Calculated properties

According to SCAN+rVV10, Hf8Al3GaN4 (space group R-3m) (remark: doubtful: it includes the strain energy of another functional's geometry) has an energy of mixing ΔE_mix (reference states: Hf2GaN and Hf2AlN, both in space group R-3m) of -0.283 meV atom⁻¹.